With DD-r²SCANH+SOC, we obtain for C8H4I2O2 (space group C2/c) a theoretical band gap Eg of 5.74 eV.

Calculations on HfZrPtTe6 (space group Cm) with r²SCAN+rVV10 yield a formation energy per atom of -0.76 eV/atom.

With r2SCAN, we obtain for HfCo2NiSi5 (space group P3m1) (-1.6% uniaxial deformation along [0001]) a mean transverse strain ε_trans of 0.545 %.

Calculations on Y2TiLi6 (space group P6/mmm) with PBEsol+SOC (remark: doubtful) yield a theoretical band gap Eg of 0.00 eV.